Cd₂Al₂Se₃Te₂ (space group P3̄m1, trigonal) by PBEsol+D3(BJ) => lowest optical phonon at the zone centre (negative if imaginary) 28.42 cm⁻¹
Sr5MgO6 (space group C2/m) by MACE-MPA-0 (machine-learned potential) => lowest optical phonon at the zone centre (negative if imaginary) -106.4 cm⁻¹
Mg₂ZnC₃N₆ (space group C2/m, monoclinic), under 16 GPa pressure by DFT (PBEsol) => lowest optical phonon at the zone centre (negative if imaginary) 153.6 cm⁻¹
YSc₃In₂N₆ (space group P3m1, trigonal), +4.5% equibiaxial strain in (101̄0), other strain components zero by PET-OMat-S (machine-learned potential) => lowest optical phonon at the zone centre (negative if imaginary) 46.46 cm⁻¹
wurtzite cadmium telluride, +3% equibiaxial strain in (112̄0), other strain components zero by Stillinger-Weber (force field) => lowest optical phonon at the zone centre (negative if imaginary) 46.66 cm⁻¹
ZnZr3Ti2 (space group P4/mmm) by HSE06 hybrid DFT => lowest optical phonon at the zone centre (negative if imaginary) 89.92 cm⁻¹
BaSrAl4S4Se4 (space group C222), at 4 GPa by r2SCAN meta-GGA => lowest optical phonon at the zone centre (negative if imaginary) 31.26 cm⁻¹, mean electronic relative permittivity 4.765, long-wavelength refractive index (mean over directions) 2.183
ordered In₀.₇₅Ga₀.₂₅P₀.₇₅As₀.₂₅ (space group Amm2, orthorhombic), +1% (001) biaxial strain by SevenNet-0 (machine-learned potential) => lowest optical phonon at the zone centre (negative if imaginary) 60.02 cm⁻¹
half-Heusler LuPdBi (space group F-43m) by optB86b-vdW+U => lowest optical phonon at the zone centre (negative if imaginary) 115.1 cm⁻¹
In₂B₄As₃Sb₃ (space group P3m1, trigonal) by r2SCAN meta-GGA => lowest optical phonon at the zone centre (negative if imaginary) 31.11 cm⁻¹
MnCo₂Sn (space group Fm3̄m, cubic), -1.5% (001) biaxial strain by HSE06 hybrid DFT (remark: doubtful) => lowest optical phonon at the zone centre (negative if imaginary) 149.2 cm⁻¹
AgBS₂ (space group C2/c, monoclinic), -3% (001) biaxial strain by PET-OMat-S+D3(BJ) (machine-learned potential) => lowest optical phonon at the zone centre (negative if imaginary) 47.05 cm⁻¹
Al2TeSe4 (space group I4/m), -1% biaxial strain in the (001) plane by DFT (PBEsol) => lowest optical phonon at the zone centre (negative if imaginary) 93.79 cm⁻¹, mean lattice thermal conductivity at 300 K 4.336 W/(m K), lattice thermal conductivity across the c axis at 300 K 3.731 W/(m K), lattice thermal conductivity along the c axis at 300 K 5.546 W/(m K), mean lattice thermal conductivity at 300 K with a single isotope of each element 4.455 W/(m K)
KNaS (space group P4/nmm, tetragonal) by r2SCAN meta-GGA => lowest optical phonon at the zone centre (negative if imaginary) 90.56 cm⁻¹
ordered CuGaSe₀.₅Te₁.₅ (space group C2, monoclinic), -3.6% (001) biaxial strain by DFT (PBEsol) => lowest optical phonon at the zone centre (negative if imaginary) 52.23 cm⁻¹
Mo₃S₅Te (space group Cm, monoclinic) by r2SCAN+D3(BJ) => lowest optical phonon at the zone centre (negative if imaginary) 141.7 cm⁻¹
zinc germanium phosphide (space group I4̄2d, tetragonal), same cell size and shape as ZnGeAs₂ by DFT-LDA => lowest optical phonon at the zone centre (negative if imaginary) 101.5 cm⁻¹
chalcopyrite silver aluminum telluride, uniaxial [110] strain of +1.6%, laterally clamped by r2SCAN meta-GGA => lowest optical phonon at the zone centre (negative if imaginary) 32.68 cm⁻¹, mean electronic relative permittivity 7.565, long-wavelength refractive index (mean over directions) 2.750
Ge₃Si₁₁ (space group R3m, rhombohedral) by PET-OMAD-S (machine-learned potential) => lowest optical phonon at the zone centre (negative if imaginary) 48.06 cm⁻¹, mean lattice thermal conductivity at 300 K 47.71 W/(m K), lattice thermal conductivity across the c axis at 300 K 53.37 W/(m K), lattice thermal conductivity along the c axis at 300 K 36.40 W/(m K), mean lattice thermal conductivity at 300 K with a single isotope of each element 52.57 W/(m K)
ordered Sr₀.₅Ca₀.₅Al₂O₄ (space group F4̄3m, cubic) by MACE-MPA-0 (machine-learned potential) => lowest optical phonon at the zone centre (negative if imaginary) 153.1 cm⁻¹
InVO₂ (space group R3̄m, rhombohedral), +4.5% [0001]/[11̄00] shear strain by PET-OMat-S (machine-learned potential) => lowest optical phonon at the zone centre (negative if imaginary) 24.24 cm⁻¹
HfRu₂B₂ (space group I4/mmm, tetragonal) by MACE-MPA-0 (machine-learned potential) => lowest optical phonon at the zone centre (negative if imaginary) 93.78 cm⁻¹
In₄NP₂As (space group R3m, rhombohedral), under 4 GPa pressure by DFT (PBEsol) => lowest optical phonon at the zone centre (negative if imaginary) 30.36 cm⁻¹
Ca₂MgSbAs (space group Cmc2₁, orthorhombic) by PET-OMat-S (machine-learned potential) => lowest optical phonon at the zone centre (negative if imaginary) 56.45 cm⁻¹, mean lattice thermal conductivity at 300 K 1.249 W/(m K), mean lattice thermal conductivity at 300 K with a single isotope of each element 1.261 W/(m K)
alpha-NbPd₃, -1.5% (110) biaxial strain by DFT (PBEsol) => lowest optical phonon at the zone centre (negative if imaginary) 153.8 cm⁻¹
CaMgZnAl (space group F4̄3m, cubic), under 1.5 GPa pressure by DFT (PBEsol) => lowest optical phonon at the zone centre (negative if imaginary) 123.5 cm⁻¹
ordered In₀.₂Ga₀.₆Al₀.₂N (space group R3m, rhombohedral), +1.6% (0001) biaxial strain by r2SCAN meta-GGA => lowest optical phonon at the zone centre (negative if imaginary) 70.39 cm⁻¹
La₃YAl₄S₁₂ (space group Pm, monoclinic) by r2SCAN meta-GGA => lowest optical phonon at the zone centre (negative if imaginary) 73.85 cm⁻¹, mean electronic relative permittivity 6.953, long-wavelength refractive index (mean over directions) 2.637
ordered Si₀.₁₂₅Ge₀.₈₇₅ (space group P4̄m2, tetragonal), under 4 GPa pressure by HSE06 hybrid DFT => lowest optical phonon at the zone centre (negative if imaginary) 73.64 cm⁻¹
LaSc₂Zn (space group P4mm, tetragonal) by DFT (PBEsol) => lowest optical phonon at the zone centre (negative if imaginary) 87.30 cm⁻¹, resistivity from phonons at 300 K (in the basal plane) 77.08 μΩ cm, resistivity from phonons at 300 K (along c) 160.0 μΩ cm, electron-phonon coupling constant λ 0.629, electrons' mean free path at 300 K 1.802 nm
CsScTe₂ (space group R3̄m, rhombohedral) by PET-MAD-S 1.6 (machine-learned potential) => lowest optical phonon at the zone centre (negative if imaginary) 57.85 cm⁻¹, mean lattice thermal conductivity at 300 K 2.502 W/(m K), lattice thermal conductivity across the c axis at 300 K 2.622 W/(m K), lattice thermal conductivity along the c axis at 300 K 2.264 W/(m K), mean lattice thermal conductivity at 300 K with a single isotope of each element 2.524 W/(m K)
LaCoP (space group I4₁md, tetragonal), +1.6% equibiaxial strain in (001), other strain components zero by r2SCAN meta-GGA => lowest optical phonon at the zone centre (negative if imaginary) 75.64 cm⁻¹